First-principles data

CoNi2Zn4 intermetallic (I4/mmm, tetragonal) by r2SCAN => states at the Fermi level per eV per atom of its element (Co 3d) 0.54, states at the Fermi level per eV per atom of its element (Ni 3d) 0.48, states at the Fermi level per eV per atom of its element (Zn 3d) 0.010
Ca5Pd6In (Immm) by r2SCAN => states at the Fermi level per eV per atom of its element (Ca 3d) 0.27, states at the Fermi level per eV per atom of its element (Pd 4d) 0.15, states at the Fermi level per eV per atom of its element (In 5s) 0.12, states at the Fermi level per eV per atom of its element (In 5p) 0.44
strontium scandium iridium germanide (Sr2ScIr4Ge3) (P-4m2, tetragonal) by r2SCAN => states at the Fermi level per eV per atom of its element (Sr 4d) 0.40, states at the Fermi level per eV per atom of its element (Sc 3d) 0.46, states at the Fermi level per eV per atom of its element (Ir 5d) 0.33, states at the Fermi level per eV per atom of its element (Ge 4s) 0.049, states at the Fermi level per eV per atom of its element (Ge 4p) 0.27
lanthanum rhodium tin arsenide (LaRh2SnAs) (P4/nmm, tetragonal) by r2SCAN => states at the Fermi level per eV per atom of its element (La 5d) 0.52, states at the Fermi level per eV per atom of its element (La 4f) 0.063, states at the Fermi level per eV per atom of its element (Rh 4d) 0.38, states at the Fermi level per eV per atom of its element (Sn 5s) 0.023, states at the Fermi level per eV per atom of its element (Sn 5p) 0.34, states at the Fermi level per eV per atom of its element (As 4s) 0.036
Zr2CSe (R-3m) by r2SCAN => states at the Fermi level per eV per atom of its element (Zr 4d) 0.46, states at the Fermi level per eV per atom of its element (C 2p) 0.027, states at the Fermi level per eV per atom of its element (Se 4p) 0.049
Pd4SrSbAs2 (P4/mmm, tetragonal) by r2SCAN => states at the Fermi level per eV per atom of its element (Sr 4d) 0.28, states at the Fermi level per eV per atom of its element (Pd 4d) 0.33, states at the Fermi level per eV per atom of its element (Sb 5s) 0.049, states at the Fermi level per eV per atom of its element (Sb 5p) 0.57, states at the Fermi level per eV per atom of its element (As 4s) 0.055, states at the Fermi level per eV per atom of its element (As 4p) 0.35
Sc3ZrTi intermetallic (Amm2, orthorhombic) by r2SCAN => states at the Fermi level per eV per atom of its element (Sc 3d) 0.71, states at the Fermi level per eV per atom of its element (Zr 4d) 0.73, states at the Fermi level per eV per atom of its element (Ti 3d) 0.75
Pd4Cu5Si (P-1) by r2SCAN => states at the Fermi level per eV per atom of its element (Pd 4d) 0.18, states at the Fermi level per eV per atom of its element (Cu 3d) 0.11, states at the Fermi level per eV per atom of its element (Si 3p) 0.37
Ba5Zn2Sn intermetallic (I4/mcm, tetragonal) by r2SCAN => states at the Fermi level per eV per atom of its element (Ba 5d) 0.73, states at the Fermi level per eV per atom of its element (Zn 3d) 0.005, states at the Fermi level per eV per atom of its element (Sn 5s) 0.009, states at the Fermi level per eV per atom of its element (Sn 5p) 0.26
maslovite (PtBiTe) by r2SCAN+rVV10 => states at the Fermi level per eV per atom of its element (Bi 6s) 0.084, states at the Fermi level per eV per atom of its element (Bi 6p) 0.28, states at the Fermi level per eV per atom of its element (Pt 5d) 0.44, states at the Fermi level per eV per atom of its element (Te 5s) 0.042, states at the Fermi level per eV per atom of its element (Te 5p) 0.46
VPdPt14 intermetallic (P4/mmm, tetragonal) by r2SCAN => states at the Fermi level per eV per atom of its element (V 3d) 1.24, states at the Fermi level per eV per atom of its element (Pd 4d) 1.26, states at the Fermi level per eV per atom of its element (Pt 5d) 1.32
Ti4Nb4Pt intermetallic (Fmmm, orthorhombic) by r2SCAN => states at the Fermi level per eV per atom of its element (Ti 3d) 1.11, states at the Fermi level per eV per atom of its element (Nb 4d) 0.77, states at the Fermi level per eV per atom of its element (Pt 5d) 0.22
gold zinc antimonide (Au2ZnSb) (C2/m, monoclinic) by r2SCAN => states at the Fermi level per eV per atom of its element (Au 5d) 0.089, states at the Fermi level per eV per atom of its element (Zn 3d) 0.008, states at the Fermi level per eV per atom of its element (Sb 5s) 0.034, states at the Fermi level per eV per atom of its element (Sb 5p) 0.61
Ti4Co3Ir (R-3m) by r2SCAN => states at the Fermi level per eV per atom of its element (Ti 3d) 0.93, states at the Fermi level per eV per atom of its element (Co 3d) 0.25, states at the Fermi level per eV per atom of its element (Ir 5d) 0.14
ZrNb2Pd9 (I4/mmm) by r2SCAN => states at the Fermi level per eV per atom of its element (Zr 4d) 0.53, states at the Fermi level per eV per atom of its element (Nb 4d) 0.82, states at the Fermi level per eV per atom of its element (Pd 4d) 0.13
scandium molybdenum boride (ScMoB2) (Pmc2_1, orthorhombic) by r2SCAN => states at the Fermi level per eV per atom of its element (Sc 3d) 0.38, states at the Fermi level per eV per atom of its element (Mo 4d) 0.79, states at the Fermi level per eV per atom of its element (B 2p) 0.089